Simulation summary

[HSE] beta-Ga2O3 in C2/m, Ta on Ga's site, on the Ga site with 6 O neighbours at a mean 2.00 Å, net spin 0 μB at charge +2 and 1 μB at charge +1 (remark: the host also self-traps holes; such barriers missed their lab check, and real ones can be far lower): classical capture barrier from the configuration-coordinate curves (hole capture at charge +1) = 2.07 eV
[r²SCAN] 4H-carborundum in P6_3mc, hexagonal, Be–Cl defect pair (BeSi–ClC), on the hexagonal site of C and the quasi-cubic site of Si, net spin 1 μB at charge 0 and 0 μB at charge -1 (remark: depends on the cell's size; such barriers missed their lab check, and real ones can be far lower): classical capture barrier from the configuration-coordinate curves (electron capture at charge 0) = 0.03 eV, Marcus capture barrier (electron capture at charge 0) = 0.04 eV, Marcus capture barrier (hole capture at charge -1) = 2.29 eV
[DD-r2SCAN] diamond cubic elemental silicon in Fd-3m, cubic, Te–C defect pair (Te_Si–C_i), net spin 1 μB at charge +1 and 0 μB at charge 0 (remark: from an extrapolated curve; such barriers missed their lab check, and real ones can be far lower): classical capture barrier from the configuration-coordinate curves (electron capture at charge +1) = 1.43 eV, classical capture barrier from the configuration-coordinate curves (hole capture at charge 0) = 0.70 eV
[HISS] C-type yttrium sesquioxide, Y-site Co (CoY), on the Y site with 6 O neighbours at a mean 2.28 Å, net spin 5 μB at charge +3 and 6 μB at charge +2 (remark: the same atoms are lower as another defect; may be a broken-symmetry spin state; the spin is unsure; a lower electronic state was found; the host also self-traps holes; such barriers missed their lab check, and real ones can be far lower): classical capture barrier from the configuration-coordinate curves (hole capture at charge +2) = 0.06 eV, Marcus capture barrier (hole capture at charge +2) = 0.06 eV
[HSE] HfO2 in Pca21, W on Hf's site, net spin 2 μB at charge -2 and 1 μB at charge -3 (remark: one charge is never the lowest (negative U); such barriers missed their lab check, and real ones can be far lower): classical capture barrier from the configuration-coordinate curves (electron capture at charge -2) = 0.02 eV, Marcus capture barrier (electron capture at charge -2) = 0.01 eV
[r²SCAN] α-quartz silicon(IV) oxide, Al–F defect pair (Al_Si–F_i), net spin 0 μB at charge 0 and 1 μB at charge -1 (remark: the same atoms are lower as another defect; a lower electronic state was found; the carrier changes its orbital on the way; one vibration describes it poorly; such barriers missed their lab check, and real ones can be far lower): classical capture barrier from the configuration-coordinate curves (hole capture at charge -1) = 0.07 eV
[HSE] wurtzite GaN in P63mc, In on Ga's site next to a vacancy of Ga, net spin 2 μB at charge -1 and 1 μB at charge -2, in a metastable form at charge -2 (remark: the carrier changes its orbital on the way; from an extrapolated curve; such barriers missed their lab check, and real ones can be far lower): classical capture barrier from the configuration-coordinate curves (electron capture at charge -1) = 0.23 eV, classical capture barrier from the configuration-coordinate curves (hole capture at charge -2) = 1.38 eV
[r²SCAN] anatase TiO2 in I41/amd, vanadium (V, which isn't a vacancy) on Ti's site, net spin 0 μB at charge +1 and 1 μB at charge 0 (remark: the carrier changes its orbital on the way; the host also self-traps holes; such barriers missed their lab check, and real ones can be far lower): classical capture barrier from the configuration-coordinate curves (hole capture at charge 0) = 0.51 eV, Marcus capture barrier (hole capture at charge 0) = 0.36 eV
[HISS] c-diindium trioxide, Ga–vacancy defect pair (GaIn–VIn), on the In site with 6 O neighbours at a mean 2.19 Å and the In site with 6 O neighbours at a mean 2.19 Å, net spin 3 μB at charge +2 and 2 μB at charge +1 (remark: the same atoms are lower as another defect; from an extrapolated curve; such barriers missed their lab check, and real ones can be far lower): classical capture barrier from the configuration-coordinate curves (electron capture at charge +2) = 0.28 eV
[r²SCAN] beta-trisilicon tetranitride, Ti–H defect pair (Ti_Si–H_i), net spin 1 μB at charge 0 and 0 μB at charge -1, in a metastable form at charge -1 (remark: a lower electronic state was found; such barriers missed their lab check, and real ones can be far lower): classical capture barrier from the configuration-coordinate curves (electron capture at charge 0) = 0.00 eV, Marcus capture barrier (electron capture at charge 0) = 0.02 eV, classical capture barrier from the configuration-coordinate curves (hole capture at charge -1) = 1.97 eV, Marcus capture barrier (hole capture at charge -1) = 2.34 eV
[HSE] rutile SnO2 in P42/mnm, Cd on Sn's site, net spin 1 μB at charge -1 and 0 μB at charge -2 (remark: such barriers missed their lab check, and real ones can be far lower): classical capture barrier from the configuration-coordinate curves (electron capture at charge -1) = 0.28 eV, Marcus capture barrier (electron capture at charge -1) = 0.34 eV, Marcus capture barrier (hole capture at charge -2) = 0.17 eV
[DD-r2SCAN] hexagonal La2O3 in P-3m1, C on La's site, net spin 1 μB at charge +2 and 0 μB at charge +1 (remark: the same atoms are lower as another defect; the host also self-traps holes; from an extrapolated curve; such barriers missed their lab check, and real ones can be far lower): classical capture barrier from the configuration-coordinate curves (hole capture at charge +1) = 0.00 eV, Marcus capture barrier (hole capture at charge +1) = 0.01 eV
[r²SCAN] wurtzite aluminium nitride in P6_3mc, hexagonal, O interstitial (O_i), net spin 1 μB at charge +1 and 0 μB at charge 0 (remark: the same atoms are lower as another defect; such barriers missed their lab check, and real ones can be far lower): classical capture barrier from the configuration-coordinate curves (hole capture at charge 0) = 0.13 eV
[DD-r2SCAN] alpha-Al2O3 in R-3c, Na on Al's site, net spin 2 μB at charge +2 and 3 μB at charge +1, in a metastable form at charge +1 (remark: the spin is unsure; a lower electronic state was found; the carrier changes its orbital on the way; from an extrapolated curve; such barriers missed their lab check, and real ones can be far lower): classical capture barrier from the configuration-coordinate curves (electron capture at charge +2) = 0.95 eV
[DD-r2SCAN] rock-salt magnesium monoxide, Mg-site Hg (HgMg), net spin 1 μB at charge -1 and 0 μB at charge -2 (remark: such barriers missed their lab check, and real ones can be far lower): classical capture barrier from the configuration-coordinate curves (electron capture at charge -1) = 0.03 eV, Marcus capture barrier (electron capture at charge -1) = 0.02 eV
[HISS] monoclinic zirconium(IV) oxide, O-site N (NO), on the O site with 3 Zr neighbours at a mean 2.09 Å, net spin 1 μB at charge +2 and 0 μB at charge +1, in a metastable form at charge +2 (remark: one charge is never the lowest (negative U); such barriers missed their lab check, and real ones can be far lower): classical capture barrier from the configuration-coordinate curves (electron capture at charge +2) = 1.28 eV, Marcus capture barrier (electron capture at charge +2) = 1.04 eV